DFT results

crystal, symmetry, system, functional, remark, engineering shear strain γ at the ideal shear strength [%]
Sb2Te3, "R-3m, #166", "tetradymite structure, (0001)[2-1-10] shear, other stresses relaxed", r²SCAN+rVV10, not checked against measurements, 5.2
BaF2, Fm-3m, "fluorite-type structure, in shear on (001) along [110], other stresses relaxed", PBEsol, not checked against measurements; in r2SCAN an instability sets in before the peak, 28